First-principles data

At the transition-state theory on optB88-vdW//r2SCAN+rVV10 (no better than guessing on published processes) level, the initial uptake of bis(ethylcyclopentadienyl)ruthenium after the inhibitor diethyl sulfide (100 Pa; a full layer wherever it stays) on bare Ru(0001) versus amorphous Si3N4 with 4.3 NH2 and 4.3 NH per nm² (precursor at 10 Pa) (remark: r2SCAN+rVV10 missed its lab check on sticking probabilities; first steps on ideal surfaces, not a film's selectivity; one patch of a glass that a learned potential made; the slab has a lower form; this approach missed its lab check on selectivity; uptake on Ru(0001) is rough; uptake on Si3N4 is rough) shows a log10 of the uptake rate on Ru(0001) over that on Si3N4 (150 °C) of 12.0, a log10 of the uptake rate on Ru(0001) over that on Si3N4 (250 °C) of 9.6 and a log10 of the uptake rate on Ru(0001) over that on Si3N4 (350 °C) of 8.1.